First-principles data

Within rMS-RPBEl, PbSiGe2 (Pmm2) (+0.75% (001) biaxial strain) is found to have a density of states within about 0.2 eV of the Fermi level of 0.079 states/eV per atom.

Within DFT-r2SCAN, Al3PdRh2Hf3 (P-62m) is found to have a density of states within about 0.2 eV of the Fermi level of 0.432 states/eV per atom.

Within DFT (LDA), YTi2S4I (P4/mmm) (-1% biaxial strain in the (001) plane) is found to have a density of states within about 0.2 eV of the Fermi level of 0.654 states/eV per atom.

Within DFT-PBEsol, AlCuCo (P3m1) (remark: without LO-TO splitting) is found to have a highest zone-center phonon of 348 cm⁻¹.

Within PET-OMat-S (machine-learned potential), Al4Ag3LiBa2 (P-4m2) is found to have a volume of 24.2 Å³ per atom.

HfBaSb2O8 (C2/m) was studied in DFT-HSE06, where its volume equals 17.5 Å³ per atom.

Be3Mg2SSe4 (R3m) was studied in DFT-PBEsol, where its electron effective mass equals 0.38 electron masses.

Within MS-B86bl, AsSb5 (Cm) ((001)-plane biaxial strain: -2.4%, cell clamped out of plane) is found to have a density of states within about 0.2 eV of the Fermi level of 0.151 states/eV per atom.

Zn2Cd2MgO5 (P1) (Cm configuration) was studied in DFT-HSE06, where its calculated band gap equals 1.97 eV.

Within DFT-HSE06, NiPtCo6 (C2/m) (under uniaxial strain of -1.2% in the [100] direction) is found to have a calculated band gap of 0.00 eV.

Within DFT-PBEsol, K2SiAsP (Ima2) is found to have a volume of 27.7 Å³ per atom.

Within DFT-PBEsol, Hf4Mo (R-3m) (on the lattice of Ta4Mo) is found to have a calculated band gap of 0.00 eV.